With r2SCAN+rVV10, we obtain for triclinic C13H16N4O2 (#2) a number of electrons in occupied 2p states per C atom of 2.7, a barycentre of the filled part of the C 2p band referenced to the valence band edge Ev of -5.29 eV, a number of electrons in occupied 1s states per H atom of 0.6, a barycentre of the filled part of the H 1s band referenced to the valence band edge Ev of -6.20 eV, a number of electrons in occupied 2p states per O atom of 4.7 and a barycentre of the filled part of the O 2p band referenced to the valence band edge Ev of -4.45 eV.
With r2SCAN, we obtain for triclinic LiCd4Ge5O14(OH) (#2) a number of electrons in occupied 4d states per Cd atom of 9.9, a barycentre of the filled part of the Cd 4d band referenced to the valence band edge Ev of -5.87 eV, a number of electrons in occupied 4s states per Ge atom of 0.5, a barycentre of the filled part of the Ge 4s band referenced to the valence band edge Ev of -7.28 eV, a number of electrons in occupied 4p states per Ge atom of 1.0 and a barycentre of the filled part of the Ge 4p band referenced to the valence band edge Ev of -4.11 eV.
With r2SCAN, we obtain for Ag3OF2 (Pnma) a number of electrons in occupied 4d states per Ag atom of 9.7, a silver 4d band centre (filled states only, Fermi level at zero) of -2.56 eV, a number of electrons in occupied 2p states per O atom of 5.0, an oxygen 2p band centre (filled states only, Fermi level at zero) of -3.48 eV, a number of electrons in occupied 2p states per F atom of 5.7 and a fluorine 2p band centre (filled states only, Fermi level at zero) of -4.40 eV.
With r2SCAN, we obtain for Hf3GeCN (P-3m1) a number of electrons in occupied 2p states per C atom of 3.3, a carbon 2p band centre (filled states only, Fermi level at zero) of -3.62 eV, a number of electrons in occupied 2p states per N atom of 4.1 and a nitrogen 2p band centre (filled states only, Fermi level at zero) of -5.77 eV.
With r2SCAN, we obtain for YMg14Sb (Amm2) a number of electrons in occupied 4d states per Y atom of 3.0, an yttrium 4d band centre (filled states only, Fermi level at zero) of -1.64 eV, a number of electrons in occupied 5s states per Sb atom of 1.8, an antimony 5s band centre (filled states only, Fermi level at zero) of -9.94 eV, a number of electrons in occupied 5p states per Sb atom of 4.4 and an antimony 5p band centre (filled states only, Fermi level at zero) of -3.42 eV.
With r2SCAN, we obtain for Ti2GaGe (P21/m) a number of electrons in occupied 4s states per Ge atom of 1.3, a germanium 4s band centre (filled states only, Fermi level at zero) of -9.24 eV, a number of electrons in occupied 4p states per Ge atom of 3.1 and a germanium 4p band centre (filled states only, Fermi level at zero) of -3.43 eV.
Calculations on orthorhombic LuRhIn (#62) with r2SCAN yield a number of electrons in occupied 5d states per Lu atom of 2.0, a lutetium 5d band centre (filled states only, Fermi level at zero) of -2.56 eV, a number of electrons in occupied 4f states per Lu atom of 14, a lutetium 4f band centre (filled states only, Fermi level at zero) of -5.01 eV, a number of electrons in occupied 4d states per Rh atom of 8.5 and a rhodium 4d band centre (filled states only, Fermi level at zero) of -2.37 eV.
Calculations on cubic Na3SbS3 (#198) with r2SCAN yield a number of electrons in occupied 5s states per Sb atom of 1.7, a barycentre of the filled part of the Sb 5s band referenced to the valence band edge Ev of -8.08 eV, a number of electrons in occupied 5p states per Sb atom of 2.6, a number of electrons in occupied 3p states per S atom of 5.0 and a barycentre of the filled part of the S 3p band referenced to the valence band edge Ev of -1.57 eV.
Calculations on rhombohedral BaV(SO4)2 (#148) with r2SCAN+U yield a number of electrons in occupied 2p states per O atom of 4.9 and a barycentre of the filled part of the O 2p band referenced to the valence band edge Ev of -5.74 eV.
With r2SCAN, we obtain for Ba2In3Ga4Ge (P-4m2) a number of electrons in occupied 5p states per Ba atom of 5.9, a barium 5p band centre (filled states only, Fermi level at zero) of -14.07 eV, a number of electrons in occupied 5s states per In atom of 1.1, an indium 5s band centre (filled states only, Fermi level at zero) of -5.96 eV, a number of electrons in occupied 5p states per In atom of 2.2 and an indium 5p band centre (filled states only, Fermi level at zero) of -3.23 eV.
Calculations on SrCaMnGaO5 (C2) with r2SCAN+U yield a number of electrons in occupied 3d states per Mn atom of 4.9, a barycentre of the filled part of the Mn 3d band referenced to the valence band edge Ev of -3.56 eV, a number of electrons in occupied 4s states per Ga atom of 0.5, a barycentre of the filled part of the Ga 4s band referenced to the valence band edge Ev of -5.75 eV, a number of electrons in occupied 4p states per Ga atom of 0.8 and a barycentre of the filled part of the Ga 4p band referenced to the valence band edge Ev of -3.42 eV.
Calculations on orthorhombic NaAcTi2O6 (#44) with r2SCAN yield a number of electrons in occupied 6d states per Ac atom of 1.1, a barycentre of the filled part of the Ac 6d band referenced to the valence band edge Ev of -2.94 eV, a number of electrons in occupied 5f states per Ac atom of 0.4, a barycentre of the filled part of the Ac 5f band referenced to the valence band edge Ev of -2.29 eV, a number of electrons in occupied 3d states per Ti atom of 1.9 and a barycentre of the filled part of the Ti 3d band referenced to the valence band edge Ev of -3.29 eV.
Calculations on monoclinic CaSc4Se5 (#12) with r2SCAN yield a number of electrons in occupied 3d states per Sc atom of 2.0, a scandium 3d band centre (filled states only, Fermi level at zero) of -3.14 eV, a number of electrons in occupied 4p states per Se atom of 4.9 and a selenium 4p band centre (filled states only, Fermi level at zero) of -5.01 eV.
Calculations on monoclinic Ni3Te4Se2 (#12) with r2SCAN yield a number of electrons in occupied 4p states per Se atom of 4.5 and a selenium 4p band centre (filled states only, Fermi level at zero) of -3.62 eV.
With r2SCAN+rVV10, we obtain for Ac3SbS6 (Cmc21) a number of electrons in occupied 6d states per Ac atom of 1.7, a number of electrons in occupied 5f states per Ac atom of 0.5, a barycentre of the filled part of the Ac 5f band referenced to the valence band edge Ev of -2.56 eV, a number of electrons in occupied 5s states per Sb atom of 1.9, a barycentre of the filled part of the Sb 5s band referenced to the valence band edge Ev of -8.04 eV and a number of electrons in occupied 5p states per Sb atom of 2.3.
Calculations on Y2NiCoO6 (P21/c) with r2SCAN+U yield a number of electrons in occupied 2p states per O atom of 5.0 and a barycentre of the filled part of the O 2p band referenced to the valence band edge Ev of -2.87 eV.